Calculated properties

- the reaction SiCl3F* → SiCl2F* + Cl* on Co/Si-terminated CoSi(100): RPBE//rev-vdW-DF2 (remark: DFT didn't follow the whole path) energy of the transition state relative to the gas-phase reactant 0.83 eV
- single H trapped at an O vacancy in amorphous In–Ga–O with an In:Ga cation ratio of 1:1, mean over sites: HSE06 (remark: a learned potential made the glass; not checked against measurements; the RPA puts such levels lower in energy; some of its traps are shallow in r2SCAN, and may ionise in a larger cell) transition level below conduction band (+1/-1) -0.73 eV, transition level below conduction band (+1/-1, after any downhill hop at each charge) -0.85 eV
- additional rhenium atom in the amorphous TiN matrix, relaxed from the largest voids, mean over sites: RPBE on r2SCAN geometries (remark: the same calculation in r2SCAN missed its lab check; a learned potential made the glass; the glass settled further at some sites; some hops don't start from their lowest state; single hops understate the barrier to diffusion) barrier of the easiest single hop 2.22 eV, solution energy at the easiest hop's saddle (against bulk Re) 3.80 eV
- gas-phase reaction Pb(NEt2)4 → Pb(NEt2)3 + NEt2: a collision-limit estimate on ωB97M(2)//PBE0-D3(BJ) (remark: not checked against measurements) log10 of an upper bound on the high-pressure rate constant in s⁻¹ (200 °C) 6.8, log10 of an upper bound on the high-pressure rate constant in s⁻¹ (300 °C) 9.3, log10 of an upper bound on the high-pressure rate constant in s⁻¹ (400 °C) 11.0
- Si<sub>2</sub>CN<sub>4</sub> in Aea2, Zn<sub>i</sub> defect: r2SCAN with HSE06 band edges (remark: a lower state may be missing) zero phonon line (electron capture at charge +2) 2.95 eV, relaxation energy (electron capture at charge +2) 1.32 eV, mean phonon energy (electron capture at charge +2) 69 meV, classical barrier to nonradiative capture (electron capture at charge +2) 0.51 eV, emission width at 300 K (electron capture at charge +2) 0.76 eV
- β-Si<sub>3</sub>N<sub>4</sub>, Si<sub>N</sub> defect, on the N site with 3 Si neighbours at a mean 1.74 Å, net spin 1 μB at charge 0 and 0 μB at charge -1, in a metastable form at charge 0: HISS (remark: one charge is never the lowest (negative U); such barriers missed their lab check, and real ones can be far lower) classical capture barrier from the configuration-coordinate curves (electron capture at charge 0) 1.90 eV, Marcus capture barrier (electron capture at charge 0) 1.21 eV, Marcus capture barrier (hole capture at charge -1) 0.97 eV
- diamond cubic Si in Fd-3m, (C<sub>Si</sub>–Cl<sub>i</sub>) defect complex, in its lowest form at each charge: r²SCAN lowest principal value of the elastic dipole (positive if it expands the crystal) (charge +1, Fermi level at the valence band top) -10.2 eV, middle principal value of the elastic dipole (positive if it expands the crystal) (charge +1, Fermi level at the valence band top) -9.0 eV, highest principal value of the elastic dipole (positive if it expands the crystal) (charge +1, Fermi level at the valence band top) 12.8 eV
- gas-phase ion-pair formation e⁻ + ScCp2 → ScCp⁺ + Cp⁻ + e⁻: B2GP-PLYP-D3(BJ)//ωB97X-D3(BJ) (remark: not checked against measurements) thermochemical threshold energy at 0 K 8.27 eV
- hexagonal GaN, (O<sub>N</sub>–V<sub>Ga</sub>) defect complex, charge -1, spin 1/2, about C1 symmetry, nucleus: Ga with 4 N at 1.92 to 1.96 Å, 1.92 Å from the atom with the most spin: HSE06 (remark: the isotropic part lacks core polarization) isotropic ⁶⁹Ga hyperfine coupling a -101 MHz, axial ⁶⁹Ga hyperfine coupling b (A∥ = a + 2b) 0.94 MHz
- amorphous 2:1:1 indium-gallium-zinc oxide, 13 O atoms (those within 4 Å of the defect) at an O vacancy holding one H (charge +1; as H on metal; the missing O was bonded to 2 In and 1 Ga; nearest metals In at 2.1 Å, In at 2.4 Å, Zn at 2.6 Å, Ga at 2.7 Å and Zn at 3.1 Å): r²SCAN (remark: not checked against measurements; a learned potential made the glass; without the cell's charged background, about 0.2 eV higher per unit of positive charge) mean initial-state O 1s binding-energy shift (relative to the same atoms without the defect) 0.07 eV
- substitutional Cu on one Si site 1.5 Å below the Si-terminated IrSi(011) surface, axes b < a < c: BEEF-vdW on rescaled rev-vdW-DF2 geometries (remark: the same calculation in rev-vdW-DF2 missed its lab check on pure metals) substitution energy (Cu taken from solid Cu, Si returned to solid Si) 2.39 eV, segregation energy (from the like site 4.5 Å deep, negative if this site is favored) -0.12 eV
- near-interface oxygen interstitial in a-Al<sub>2</sub>O<sub>3</sub>/bixbyite-In<sub>2</sub>O<sub>3</sub>(001), 1.9 Å into the amorphous Al2O3 from interface 2, bonded to 2 Al + 1 In at charge +2, bonded to 4 Al at charge -2: HISS (remark: one site in one model; shallow levels aren't counted; the defect moves or rebonds away from this site; its depth differs with its charge; a lower state of another sort isn't counted) stable charge with the Fermi level at the VBM of bixbyite In2O3 2 e, stable charge with the Fermi level at the CBM of bixbyite In2O3 -2 e
- gaseous SiH3(OH), name: silanol: ωB97X-D3(BJ) zero-point energy 1.055 eV, lowest harmonic wavenumber 200 cm-1, highest harmonic wavenumber 3934 cm-1
- amorphous InGaZnO4, O atom (bonded to 1 In, 1 Ga and 2 Zn; 3.50 Å from the defect) at an O vacancy (charge +2; the missing O was bonded to 2 In, 1 Ga and 1 Zn; nearest metals Ga at 2.1 Å, In at 2.4 Å, Zn at 2.6 Å, In at 2.8 Å and Zn at 3.2 Å): r²SCAN (remark: such values missed their lab check; a learned potential made the glass; includes a lasting rearrangement of the glass) quadrupole coupling C_Q of ¹⁷O 3.10 MHz, field-gradient asymmetry η 0.86
- Ru in P6<sub>3</sub>/mmc, free-standing (0001) nanofilm (thickness 1.71 nm), 8 atomic layers, with 7.9 H atoms/nm² adsorbed in an ordered layer on the top face, 300 K, current along [11-20], by projection on atomic spheres: r²SCAN share of the ballistic conductance (on the adsorbed H) 0.1 %, share of the ballistic conductance (layer 1 from the top) 16.0 %, share of the ballistic conductance (layer 2 from the top) 10.9 %, share of the ballistic conductance (layer 3 from the top) 10.4 %, share of the ballistic conductance (layer 4 from the top) 11.9 %, share of the ballistic conductance (layer 5 from the top) 11.4 %
- the gas-phase dissociative ionization e⁻ + Ti(NMe2)2 → Ti(NMe2)⁺ + NMe2 + 2 e⁻: r2SCAN-D4//ωB97X-D3(BJ) (remark: not checked against measurements) thermochemical threshold energy at 0 K 9.34 eV